Computed values

Q: What does PET-OMAD-S (machine-learned potential) give for neutral antisite Mg on the Hg sublattice (Mg(Hg)) in ordered Mg₀.₅Hg₀.₅S in R-3m (28-atom supercell, elemental reference states)?
A: The defect formation enthalpy ΔH_f is -0.9 eV.